Relaxed structures from a DFT study of interstitial H near the interface of SiO2 on Ge(001)

They can include metastable forms and reference structures, such as a clean host or a free molecule. Learned potentials proposed many of the starting structures, and made any amorphous part.

A periodic cell (Ge96H5O71Si30, net moment 1 μB), relaxed in r2SCAN:
202
Lattice="11.3532 0 0 0 11.3532 0 -0.0758 -0.4005 28.642" pbc="T T T"
O 11.337 5.687 0.367
O 5.641 11.213 0.371
Ge 9.828 10.109 0.65
Ge 6.938 6.856 0.796
Ge 10.273 4.367 0.882
Ge 3.646 3.685 1.049
Ge 4.509 10.039 1.045
Ge 6.696 1.111 1.051
Ge 2.004 1.84 1.103
Ge 1.135 6.782 1.152
Ge 8.433 5.458 2.157
Ge 11.171 8.571 2.16
Ge 0.055 2.732 2.298
Ge 5.654 8.327 2.311
Ge 8.438 11.27 2.281
Ge 5.462 2.723 2.366
Ge 2.707 5.457 2.435
Ge 2.858 11.286 2.372
Ge 9.817 7.015 3.586
Ge 1.331 9.834 3.649
Ge 9.898 1.324 3.664
Ge 7.025 4.108 3.663
Ge 4.19 6.935 3.711
Ge 7.093 9.768 3.72
Ge 4.224 1.264 3.882
Ge 1.32 4.107 3.886
Ge 8.456 2.714 5.097
Ge 5.637 5.537 5.118
Ge 11.221 5.613 5.115
Ge 2.746 8.389 5.081
Ge 8.476 8.357 5.136
Ge 11.297 11.242 5.105
Ge 2.774 2.686 5.244
Ge 5.669 11.174 5.181
Ge 9.834 4.167 6.533
Ge 1.337 6.986 6.541
Ge 7.032 6.961 6.548
Ge 4.172 9.779 6.538
Ge 9.894 9.8 6.536
Ge 1.33 1.274 6.592
Ge 7.074 1.282 6.558
Ge 4.223 4.134 6.576
Ge 11.27 2.743 7.944
Ge 5.598 8.368 7.946
Ge 5.636 2.699 7.978
Ge 2.773 5.556 7.954
Ge 8.434 5.553 7.982
Ge 11.296 8.399 7.986
Ge 2.764 11.204 7.972
Ge 8.477 11.211 7.964
Ge 4.195 1.27 9.38
Ge 9.879 1.311 9.357
Ge 1.357 4.129 9.381
Ge 7.04 4.127 9.405
Ge 4.194 6.965 9.379
Ge 9.862 6.968 9.402
Ge 1.352 9.815 9.415
Ge 7.016 9.794 9.358
Ge 11.281 -0.076 10.796
Ge 2.775 2.687 10.798
Ge 8.463 2.689 10.791
Ge 5.605 5.544 10.801
Ge 11.298 5.543 10.807
Ge 2.794 8.394 10.79
Ge 8.422 8.4 10.802
Ge 5.608 11.199 10.796
Ge 7.043 1.258 12.194
Ge 4.209 4.098 12.206
Ge 9.893 4.078 12.212
Ge 1.379 6.991 12.189
Ge 7.001 6.979 12.233
Ge 4.191 9.797 12.246
Ge 9.817 9.885 12.182
Ge 1.355 1.292 12.261
Ge 11.294 8.499 13.5
Ge 5.652 2.659 13.605
Ge 2.796 5.534 13.582
Ge 8.447 5.51 13.558
Ge 2.75 -0.162 13.678
Ge 8.399 -0.118 13.703
Ge 11.291 2.687 13.712
Ge 5.572 8.38 13.703
Ge 9.915 6.994 14.803
Ge 4.186 1.282 15.035
Ge 7.079 4.077 15.007
Ge 1.333 4.222 15.059
Ge 4.128 6.953 15.1
Ge 1.338 9.764 15.114
Ge 9.843 1.269 15.161
Ge 6.967 9.795 15.154
Ge 0.37 6.187 16.198
Ge 3.039 3.012 16.29
Ge 5.474 5.313 16.337
Ge 8.689 8.457 16.27
Ge 8.801 3.07 16.426
Ge 2.228 7.855 16.352
Ge 5.533 -0.09 16.537
Ge 11.004 10.907 16.513
H 9.883 4.138 16.575
O 9.966 9.519 16.843
O 4.221 4.193 16.894
O 6.659 0.991 17.376
O 2.443 2.337 17.827
O 6.403 5.71 17.808
O 10.86 6.053 17.759
O 8.252 7.636 17.766
H 2.523 8.183 17.813
O 4.571 10.487 17.838
O 8.395 2.725 18.126
O 5.693 8.155 18.083
O 11.273 -0.009 18.219
Si 6.894 7.117 18.449
Si 7.071 1.942 18.622
O 1.333 4.561 18.698
Si 5.149 9.424 18.924
O 5.9 2.976 18.994
Si 2.232 3.291 19.113
Si 0.187 5.6 19.152
O 8.934 10.551 19.335
Si 10.534 10.742 19.536
O 3.589 3.911 19.698
O 6.379 10.037 19.746
O 0.836 6.9 19.869
O 11.073 9.272 19.928
O 7.323 1.113 19.98
O 4.046 8.901 19.965
O 10.477 4.873 20.108
O 7.175 7.085 20.06
Si 5.1 3.712 20.165
Si 7.634 10.904 20.219
O 1.559 2.448 20.317
O 5.635 5.173 20.511
O 10.796 0.408 20.763
Si 0.513 8.192 20.787
O 9.507 2.669 21.235
O 8.146 4.927 21.236
Si 6.885 5.921 21.162
Si 9.609 4.282 21.324
O 1.874 8.882 21.334
Si 3.413 8.396 21.357
O 3.398 6.769 21.451
O 5.131 2.915 21.577
O 1.678 4.572 21.829
O 7.87 10.632 21.789
Si 10.406 1.484 21.894
Si 1.595 2.925 21.869
O 11.085 7.65 22.11
Si 2.698 5.694 22.455
O 0.341 2.199 22.556
O 4.204 9.057 22.607
O 2.864 2.427 22.717
O 10.335 4.633 22.733
O 6.499 6.416 22.665
Si 4.245 3.243 22.898
O 9.645 0.707 23.094
O 3.893 4.817 23.123
Si 8.169 0.067 23.17
H 7.14 3.645 23.151
O 7.137 1.289 23.39
O 1.825 6.598 23.479
O 4.843 0.122 23.559
Si 0.407 7.398 23.57
Si 4.346 9.986 23.925
Si 5.767 1.253 24.241
O 5.03 2.683 24.174
Si 9.953 5.162 24.205
O 8.379 5.424 24.165
Si 7.074 6.341 24.188
O 0.628 8.846 24.237
O 7.963 10.381 24.387
O 10.762 6.529 24.487
O 7.532 7.826 24.589
O 2.905 10.167 24.614
O 5.482 9.39 24.925
Si 7.084 9.262 25.152
Si 1.625 9.494 25.314
O 10.23 4.117 25.411
O 6.143 5.716 25.382
O 6.089 0.989 25.813
O 8.301 2.425 26.06
O 0.796 10.571 26.205
O 2.19 8.307 26.261
Si 9.208 3.668 26.587
H 9.641 7.952 26.627
O 7.493 9.312 26.728
Si 6.88 2.042 26.759
O 6.013 3.429 26.84
Si 6.542 4.967 26.786
O 8.172 4.895 26.938
Si 8.645 8.516 27.563
Si 0.807 10.853 27.805
O 9.951 3.217 27.942
Si 2.439 8.348 27.85
O 1.676 0.836 28.075
O 5.938 5.743 28.085
O 7.218 1.461 28.213
O 3.944 8.811 28.194
H 3.923 3.639 28.256
O 2.084 6.906 28.449
O 1.455 9.501 28.484
O 10.742 -0.324 28.558
O 8.058 7.399 28.552

A periodic cell (Ge96H5O71Si30, net moment 1 μB), relaxed in r2SCAN:
202
Lattice="11.3532 0 0 0 11.3532 0 -0.0758 -0.4005 28.642" pbc="T T T"
O 0.026 5.676 0.291
O 5.674 11.296 0.34
Ge 9.843 10.129 0.651
Ge 7.006 6.905 0.791
Ge 10.309 4.394 0.899
Ge 3.668 3.708 1.042
Ge 4.557 10.098 1.035
Ge 6.724 1.147 1.117
Ge 2.03 1.859 1.087
Ge 1.157 6.796 1.104
Ge 11.196 8.581 2.137
Ge 8.456 5.478 2.161
Ge 0.09 2.744 2.292
Ge 5.708 8.385 2.289
Ge 8.487 11.298 2.294
Ge 5.474 2.765 2.393
Ge 2.732 5.493 2.414
Ge 2.883 11.311 2.359
Ge 9.846 7.039 3.584
Ge 1.356 9.854 3.632
Ge 9.931 1.362 3.678
Ge 7.052 4.14 3.678
Ge 4.229 6.976 3.683
Ge 7.129 9.802 3.732
Ge 4.235 1.288 3.889
Ge 1.349 4.14 3.876
Ge 8.469 2.732 5.103
Ge 5.646 5.566 5.11
Ge 11.241 5.628 5.112
Ge 2.764 8.404 5.059
Ge 8.499 8.372 5.139
Ge 11.316 11.252 5.098
Ge 2.784 2.709 5.245
Ge 5.683 11.196 5.182
Ge 9.851 4.186 6.535
Ge 1.359 7.007 6.533
Ge 7.045 6.978 6.548
Ge 4.184 9.793 6.531
Ge 9.914 9.818 6.539
Ge 1.343 1.288 6.589
Ge 7.089 1.302 6.564
Ge 4.237 4.158 6.575
Ge 11.273 2.747 7.943
Ge 2.77 5.562 7.948
Ge 5.601 8.377 7.942
Ge 5.635 2.707 7.972
Ge 8.439 5.562 7.982
Ge 11.302 8.402 7.98
Ge 2.769 11.21 7.967
Ge 8.479 11.215 7.961
Ge 4.197 1.278 9.379
Ge 9.88 1.314 9.356
Ge 1.358 4.136 9.383
Ge 7.041 4.131 9.402
Ge 4.195 6.97 9.373
Ge 9.867 6.978 9.405
Ge 1.354 9.82 9.411
Ge 7.016 9.8 9.36
Ge 11.274 -0.083 10.791
Ge 2.761 2.679 10.794
Ge 8.455 2.684 10.787
Ge 5.596 5.539 10.793
Ge 11.283 5.536 10.806
Ge 2.789 8.391 10.785
Ge 8.411 8.394 10.797
Ge 5.594 11.193 10.793
Ge 7.035 1.248 12.19
Ge 4.198 4.091 12.199
Ge 9.88 4.074 12.216
Ge 1.373 6.985 12.182
Ge 6.989 6.977 12.229
Ge 9.809 9.88 12.179
Ge 1.344 1.286 12.262
Ge 4.174 9.795 12.252
Ge 11.288 8.494 13.492
Ge 5.633 2.644 13.595
Ge 2.779 5.518 13.577
Ge 8.421 5.501 13.553
Ge 2.722 -0.176 13.684
Ge 8.38 -0.136 13.702
Ge 11.266 2.665 13.706
Ge 5.547 8.361 13.694
Ge 9.912 6.981 14.785
Ge 4.171 1.267 15.033
Ge 7.049 4.068 15.003
Ge 1.314 4.198 15.05
Ge 4.105 6.941 15.099
Ge 1.313 9.754 15.134
Ge 6.948 9.765 15.146
Ge 9.823 1.255 15.163
Ge 0.356 6.165 16.188
Ge 3.018 2.993 16.287
Ge 5.434 5.289 16.335
Ge 8.681 8.433 16.25
Ge 8.775 3.061 16.412
Ge 2.204 7.835 16.352
Ge 5.513 -0.122 16.526
Ge 10.96 10.892 16.529
H 9.854 4.13 16.572
O 4.178 4.183 16.931
O 9.891 9.536 16.897
O 6.643 0.956 17.379
O 8.273 7.564 17.733
O 2.418 2.306 17.829
O 6.367 5.69 17.81
O 10.851 6.038 17.76
H 2.496 8.146 17.819
O 4.571 10.472 17.861
O 8.366 2.724 18.123
O 5.749 8.165 18.105
O 11.202 -0.01 18.25
Si 6.916 7.079 18.43
Si 7.045 1.932 18.599
O 1.315 4.531 18.727
Si 5.146 9.405 18.936
O 5.865 2.959 18.977
Si 2.196 3.242 19.115
Si 0.153 5.565 19.147
O 8.894 10.505 19.445
Si 10.502 10.699 19.559
O 3.546 3.815 19.774
O 6.317 10.035 19.84
O 0.801 6.838 19.917
O 4.022 8.829 19.934
O 11.064 9.226 19.908
O 7.294 1.123 19.974
O 7.229 7.017 20.045
O 10.408 4.833 20.073
Si 5.086 3.693 20.155
O 1.486 2.41 20.314
Si 7.575 10.922 20.26
O 5.581 5.181 20.469
O 10.803 0.32 20.826
Si 0.493 8.159 20.79
Si 6.866 5.865 21.126
O 9.521 2.599 21.249
Si 9.566 4.218 21.286
O 8.067 4.793 21.252
Si 3.4 8.356 21.334
O 1.861 8.844 21.338
O 3.371 6.733 21.475
O 5.212 2.945 21.602
Si 10.435 1.433 21.917
Si 1.593 2.883 21.859
O 1.651 4.527 21.855
O 7.762 10.738 21.859
O 11.057 7.661 22.128
Si 2.664 5.659 22.469
O 0.359 2.155 22.593
O 6.481 6.377 22.632
O 4.228 9.038 22.557
O 2.901 2.378 22.651
O 10.3 4.611 22.688
Si 4.253 3.231 22.875
O 3.865 4.786 23.14
Si 8.183 0.078 23.236
O 9.666 0.695 23.154
O 4.97 0.082 23.525
O 1.779 6.551 23.496
O 7.261 1.381 23.642
Si 0.383 7.387 23.579
Si 4.383 9.957 23.874
Si 9.908 5.15 24.142
O 8.317 5.329 24.133
Si 7.06 6.327 24.147
O 5.026 2.67 24.169
Si 5.761 1.253 24.278
O 0.644 8.821 24.258
O 7.964 10.375 24.429
O 10.697 6.513 24.465
O 7.572 7.801 24.53
O 2.933 10.19 24.528
O 5.494 9.337 24.89
H 8.242 2.186 25.069
Si 7.093 9.211 25.147
O 10.19 4.067 25.342
Si 1.674 9.513 25.282
O 6.122 5.758 25.367
O 6.006 0.999 25.877
O 8.262 2.401 26.032
O 2.284 8.355 26.23
O 0.858 10.61 26.153
Si 9.247 3.743 26.599
H 9.722 8.085 26.591
O 7.477 9.252 26.721
Si 6.729 2.057 26.844
O 5.985 3.48 26.788
Si 6.511 5.031 26.779
O 8.145 4.881 26.878
Si 8.688 8.526 27.557
Si 2.485 8.385 27.832
Si 0.824 10.875 27.763
O 9.913 3.215 27.929
O 1.672 0.867 28.05
O 5.955 5.769 28.095
H 3.948 3.659 28.246
O 3.983 8.855 28.189
O 7.228 1.569 28.251
O 10.724 -0.333 28.448
O 2.106 6.937 28.398
O 8.157 7.277 28.412
O 1.478 9.529 28.44

A periodic cell (Ge96H5O71Si30, net moment 1 μB), relaxed in r2SCAN:
202
Lattice="11.3532 0 0 0 11.3532 0 -0.0758 -0.4005 28.642" pbc="T T T"
O 0.043 5.708 0.327
O 5.681 11.259 0.346
Ge 9.829 10.125 0.695
Ge 6.999 6.885 0.788
Ge 10.329 4.401 0.881
Ge 3.676 3.714 1.042
Ge 4.549 10.084 1.033
Ge 6.728 1.142 1.073
Ge 2.034 1.867 1.102
Ge 1.173 6.804 1.152
Ge 8.482 5.486 2.154
Ge 11.203 8.586 2.17
Ge 0.091 2.757 2.3
Ge 5.697 8.364 2.288
Ge 8.463 11.306 2.313
Ge 5.492 2.763 2.37
Ge 2.743 5.484 2.439
Ge 2.893 11.316 2.368
Ge 9.854 7.036 3.601
Ge 1.367 9.864 3.65
Ge 9.937 1.361 3.679
Ge 7.066 4.143 3.664
Ge 4.235 6.968 3.702
Ge 7.119 9.791 3.733
Ge 4.258 1.293 3.885
Ge 1.357 4.131 3.892
Ge 8.48 2.737 5.102
Ge 5.664 5.56 5.116
Ge 11.254 5.627 5.126
Ge 2.774 8.406 5.072
Ge 8.503 8.373 5.146
Ge 11.324 11.26 5.109
Ge 5.692 11.195 5.188
Ge 2.803 2.706 5.252
Ge 9.862 4.184 6.544
Ge 1.371 7.007 6.545
Ge 4.196 9.795 6.542
Ge 9.924 9.818 6.544
Ge 1.359 1.289 6.599
Ge 7.104 1.302 6.566
Ge 4.254 4.156 6.583
Ge 7.058 6.975 6.558
Ge 5.653 2.705 7.98
Ge 11.289 2.748 7.952
Ge 2.788 5.563 7.957
Ge 8.455 5.562 7.992
Ge 5.614 8.376 7.951
Ge 11.314 8.403 7.989
Ge 2.782 11.21 7.979
Ge 8.493 11.216 7.968
Ge 4.214 1.276 9.389
Ge 9.897 1.312 9.366
Ge 1.376 4.135 9.392
Ge 7.058 4.131 9.413
Ge 4.21 6.969 9.386
Ge 9.884 6.976 9.415
Ge 1.37 9.818 9.423
Ge 7.034 9.797 9.368
Ge 11.29 -0.086 10.801
Ge 2.779 2.677 10.803
Ge 8.473 2.684 10.798
Ge 5.613 5.538 10.806
Ge 11.301 5.533 10.816
Ge 2.804 8.389 10.8
Ge 8.426 8.387 10.809
Ge 5.612 11.188 10.801
Ge 7.05 1.247 12.197
Ge 4.216 4.09 12.211
Ge 9.9 4.071 12.23
Ge 1.387 6.981 12.197
Ge 7.007 6.969 12.25
Ge 9.826 9.872 12.188
Ge 1.364 1.282 12.271
Ge 4.2 9.789 12.265
Ge 11.296 8.482 13.508
Ge 5.649 2.639 13.608
Ge 2.8 5.518 13.592
Ge 8.435 5.485 13.574
Ge 2.746 -0.18 13.689
Ge 8.395 -0.14 13.704
Ge 11.288 2.66 13.717
Ge 5.567 8.354 13.719
Ge 9.913 6.973 14.81
Ge 4.182 1.272 15.048
Ge 7.07 4.046 15.031
Ge 1.333 4.198 15.062
Ge 4.127 6.929 15.128
Ge 1.347 9.737 15.13
Ge 9.845 1.24 15.165
Ge 6.969 9.775 15.163
Ge 0.363 6.157 16.201
Ge 3.036 3.002 16.308
Ge 8.695 8.442 16.278
Ge 8.791 3.018 16.446
Ge 5.459 5.271 16.364
Ge 2.216 7.822 16.37
Ge 5.505 -0.133 16.541
Ge 11.001 10.877 16.509
H 9.862 4.09 16.633
O 9.958 9.503 16.899
O 4.213 4.162 16.988
O 6.597 0.911 17.488
O 6.419 5.668 17.833
O 10.853 6.003 17.774
O 8.247 7.632 17.788
H 2.492 8.144 17.839
O 4.526 10.427 17.838
O 2.419 2.328 17.854
O 5.672 8.096 18.119
O 11.265 -0.011 18.23
O 8.401 2.639 18.163
Si 6.9 7.08 18.454
Si 7.061 1.904 18.661
O 1.385 4.592 18.784
Si 5.11 9.375 18.917
O 5.931 2.978 19.056
Si 2.207 3.256 19.142
Si 0.169 5.58 19.168
O 8.904 10.56 19.317
Si 10.511 10.736 19.518
O 6.337 10.009 19.75
O 3.569 3.734 19.866
O 0.777 6.883 19.917
O 11.026 9.269 19.947
O 4.023 8.866 19.988
O 7.282 1.096 20.066
O 10.436 4.836 20.103
O 7.192 7.049 20.076
Si 5.119 3.699 20.21
Si 7.597 10.867 20.184
O 1.436 2.439 20.315
O 5.568 5.195 20.529
O 10.741 0.38 20.785
Si 0.465 8.191 20.805
Si 6.853 5.907 21.172
O 9.468 2.654 21.294
Si 9.571 4.277 21.329
O 8.07 4.847 21.274
O 1.837 8.871 21.349
Si 3.369 8.367 21.362
O 3.339 6.741 21.474
O 5.286 2.954 21.682
O 7.838 10.577 21.77
Si 10.399 1.472 21.902
Si 1.561 2.9 21.86
O 1.626 4.541 21.878
O 11.032 7.68 22.137
H 6.858 1.853 22.432
Si 2.633 5.681 22.482
O 0.335 2.154 22.594
O 2.896 2.39 22.613
O 4.171 9.018 22.621
O 10.309 4.652 22.723
O 6.467 6.405 22.678
Si 4.225 3.253 22.897
Si 8.17 -0.008 23.12
O 9.587 0.711 23.108
O 3.842 4.803 23.147
O 7.047 1.332 23.25
O 1.761 6.587 23.501
O 4.857 0.066 23.575
Si 0.355 7.414 23.592
Si 4.299 9.93 23.944
O 8.333 5.391 24.143
O 4.972 2.663 24.197
Si 9.918 5.17 24.2
Si 7.063 6.359 24.197
Si 5.657 1.23 24.306
O 0.595 8.857 24.258
O 7.787 10.476 24.386
O 10.688 6.555 24.492
O 7.531 7.865 24.549
O 2.861 10.191 24.595
O 5.422 9.345 24.961
Si 7.027 9.257 25.18
Si 1.594 9.511 25.334
O 10.24 4.118 25.382
O 6.146 5.763 25.411
O 6.171 0.983 25.788
O 8.347 2.417 26.035
O 0.778 10.601 26.205
O 2.196 8.335 26.261
Si 9.245 3.67 26.585
H 9.696 8.117 26.597
O 7.497 9.356 26.718
Si 6.937 2.063 26.767
O 6.042 3.427 26.773
Si 6.563 4.976 26.801
O 8.192 4.883 26.906
Si 8.671 8.57 27.566
Si 0.796 10.88 27.816
O 9.989 3.236 27.933
Si 2.462 8.389 27.857
O 1.667 0.861 28.069
O 5.966 5.693 28.123
O 7.252 1.483 28.209
H 3.949 3.668 28.247
O 3.963 8.886 28.162
O 8.07 7.333 28.379
O 10.717 -0.318 28.536
O 2.138 6.945 28.457
O 1.456 9.528 28.475

A periodic cell (Ge96H5O71Si30, charge -1), relaxed in r2SCAN:
202
Lattice="11.3532 0 0 0 11.3532 0 -0.0758 -0.4005 28.642" pbc="T T T"
O 11.347 5.778 0.449
O 5.676 11.203 0.368
Ge 9.834 10.144 0.628
Ge 6.986 6.866 0.795
Ge 6.742 1.157 0.916
Ge 10.322 4.41 0.906
Ge 3.666 3.722 1.032
Ge 4.536 10.051 1.036
Ge 2.029 1.867 1.093
Ge 1.177 6.845 1.203
Ge 8.435 -0.032 2.243
Ge 8.463 5.474 2.169
Ge 11.187 8.625 2.166
Ge 5.505 2.736 2.298
Ge 0.088 2.756 2.307
Ge 5.686 8.34 2.301
Ge 2.738 5.479 2.448
Ge 2.887 11.309 2.36
Ge 9.914 1.338 3.648
Ge 7.039 4.115 3.646
Ge 9.846 7.041 3.584
Ge 4.225 6.955 3.713
Ge 7.121 9.8 3.696
Ge 1.355 9.871 3.651
Ge 4.268 1.297 3.847
Ge 1.351 4.126 3.895
Ge 8.473 2.728 5.085
Ge 5.663 5.548 5.114
Ge 11.243 5.633 5.115
Ge 2.768 8.411 5.074
Ge 8.495 8.383 5.124
Ge 11.315 11.27 5.104
Ge 2.812 2.7 5.234
Ge 5.691 11.195 5.162
Ge 9.849 4.183 6.525
Ge 1.358 7.005 6.538
Ge 7.054 6.98 6.54
Ge 4.193 9.803 6.529
Ge 9.913 9.819 6.53
Ge 1.355 1.297 6.585
Ge 7.092 1.297 6.55
Ge 4.246 4.15 6.575
Ge 11.286 2.759 7.938
Ge 5.612 8.383 7.938
Ge 5.654 2.711 7.977
Ge 2.789 5.57 7.952
Ge 8.45 5.569 7.978
Ge 11.311 8.414 7.984
Ge 2.778 11.22 7.968
Ge 8.491 11.224 7.959
Ge 4.207 1.283 9.38
Ge 9.892 1.324 9.352
Ge 1.369 4.144 9.379
Ge 7.054 4.142 9.403
Ge 4.206 6.98 9.378
Ge 9.876 6.981 9.402
Ge 1.365 9.831 9.413
Ge 7.029 9.804 9.354
Ge 5.617 -0.149 10.793
Ge 11.287 -0.067 10.795
Ge 2.781 2.698 10.798
Ge 8.473 2.698 10.79
Ge 5.613 5.554 10.802
Ge 11.307 5.553 10.809
Ge 2.802 8.405 10.792
Ge 8.429 8.408 10.803
Ge 7.049 1.265 12.191
Ge 4.214 4.107 12.208
Ge 9.901 4.086 12.214
Ge 1.382 7.005 12.192
Ge 7.007 6.985 12.239
Ge 4.201 9.803 12.25
Ge 9.823 9.893 12.185
Ge 1.358 1.301 12.261
Ge 11.287 8.501 13.511
Ge 5.649 2.655 13.607
Ge 2.802 5.55 13.583
Ge 8.448 5.508 13.562
Ge 2.751 -0.158 13.672
Ge 8.401 -0.111 13.706
Ge 11.294 2.695 13.718
Ge 5.578 8.384 13.714
Ge 9.902 6.996 14.818
Ge 4.177 1.282 15.039
Ge 7.077 4.069 15.007
Ge 1.337 4.24 15.056
Ge 4.133 6.954 15.118
Ge 1.343 9.767 15.111
Ge 9.84 1.275 15.165
Ge 6.969 9.806 15.165
Ge 0.361 6.194 16.21
Ge 3.038 3.028 16.288
Ge 5.483 5.304 16.349
Ge 8.677 8.459 16.296
Ge 8.783 3.061 16.447
Ge 2.224 7.859 16.361
Ge 5.505 -0.105 16.548
Ge 11.008 10.91 16.504
H 9.865 4.128 16.611
O 10 9.494 16.812
O 4.229 4.188 16.921
O 6.595 1.006 17.385
O 2.388 2.357 17.799
O 6.464 5.688 17.788
O 10.838 6.061 17.76
O 8.23 7.687 17.813
H 2.508 8.19 17.823
O 4.537 10.432 17.819
O 8.361 2.7 18.135
O 5.638 8.084 18.089
O 11.272 -0.004 18.203
Si 6.882 7.101 18.472
Si 7.034 1.928 18.648
O 1.345 4.618 18.687
Si 5.116 9.374 18.918
O 5.883 2.967 19.05
Si 2.172 3.293 19.099
Si 0.155 5.605 19.164
O 8.921 10.55 19.269
Si 10.515 10.746 19.514
O 6.382 9.989 19.677
O 3.543 3.793 19.755
O 0.787 6.902 19.892
O 11.063 9.281 19.902
O 7.292 1.065 19.978
O 4.025 8.87 19.977
O 10.423 4.853 20.079
O 7.146 7.059 20.084
O 1.376 2.481 20.24
Si 5.066 3.686 20.226
Si 7.625 10.855 20.186
O 5.559 5.185 20.481
O 10.756 0.412 20.736
Si 0.485 8.212 20.796
O 9.448 2.651 21.225
O 8.074 4.875 21.226
Si 6.822 5.885 21.176
Si 9.554 4.263 21.308
O 1.851 8.892 21.335
Si 3.392 8.407 21.394
O 3.351 6.777 21.517
O 5.162 2.955 21.663
O 7.883 10.541 21.735
Si 1.495 2.928 21.8
O 1.599 4.575 21.784
Si 10.342 1.462 21.889
O 11.034 7.703 22.112
O 0.269 2.2 22.54
O 2.797 2.368 22.53
Si 2.618 5.67 22.469
O 4.191 9.113 22.599
O 10.297 4.643 22.699
O 6.436 6.34 22.691
Si 4.143 3.169 22.919
Si 8.112 0.001 23.129
O 9.602 0.64 23.061
O 3.767 4.75 23.143
O 7.095 1.217 23.301
O 1.715 6.553 23.488
Si 0.328 7.405 23.578
O 4.922 0.138 23.657
Si 4.377 10.032 23.945
O 8.31 5.289 24.132
O 4.75 2.566 24.24
Si 9.9 5.137 24.186
Si 7.035 6.251 24.214
O 0.606 8.833 24.266
O 7.943 10.282 24.326
Si 5.856 1.354 24.39
O 10.628 6.557 24.451
O 7.516 7.729 24.616
O 2.905 10.155 24.609
O 5.46 9.282 24.913
H 6.756 2.587 25.008
Si 7.06 9.194 25.132
Si 1.633 9.491 25.312
O 10.269 4.129 25.393
O 6.136 5.613 25.422
O 6.072 0.732 25.925
O 8.534 2.289 26.181
O 0.809 10.574 26.209
O 2.186 8.305 26.273
Si 6.938 1.998 26.558
Si 9.3 3.627 26.607
H 9.69 7.942 26.632
O 7.505 9.256 26.706
Si 6.583 4.884 26.83
O 8.222 4.833 26.936
O 6.075 3.366 27.018
Si 8.674 8.507 27.543
Si 0.831 10.872 27.802
Si 2.46 8.367 27.854
O 10.13 3.297 27.953
O 1.697 0.859 28.07
O 7.311 1.411 28.103
O 6.001 5.748 28.096
H 3.913 3.696 28.239
O 3.968 8.825 28.188
O 2.118 6.934 28.483
O 1.485 9.527 28.492
O 10.774 -0.296 28.571
O 8.131 7.408 28.584
